First-principles data

The Se_P–V_In pair in indium phosphide (InP) (charge -1, spin 1/2, about Cs symmetry, nucleus: In with 4 P at 2.54 to 2.57 Å, 2.55 Å from the atom with the most spin, mean of 2 alike) was studied in HSE (remark: the isotropic part lacks core polarization), where its smallest-magnitude principal component of the indium-115 hyperfine interaction equals -96.8 MHz, its intermediate-magnitude principal value of the ¹¹⁵In hyperfine tensor equals -102 MHz and its largest-magnitude principal value of the ¹¹⁵In hyperfine tensor equals -107 MHz. Within HSE, Sn on In's site next to Zn on In's site in bixbyite In2O3 [Ia-3] (charge +1, spin 1/2, on the In site with 6 O at a mean 2.19 Å and the In site with 6 O at a mean 2.19 Å, about C1 symmetry, nucleus: In with 6 O at 2.15 to 2.19 Å, 2.17 Å from the atom with the most spin) (remark: a lower, rearranged state exists; the isotropic part lacks core polarization) is found to have a smallest-magnitude principal component of the indium-115 hyperfine interaction of -114 MHz, an intermediate-magnitude principal value of the ¹¹⁵In hyperfine tensor of -117 MHz and a largest-magnitude principal value of the ¹¹⁵In hyperfine tensor of -125 MHz.